Q: What does RPA@r²SCAN give for ordered Cs$_{0.5}$Rb$_{0.5}$HBrCl (space group C2)?
A: The ΔH$_{mix}$ relative to CsRbH$_2$Cl$_4$ (I422) and CsRbH$_2$Br$_4$ (I422) is -12.03 meV/atom.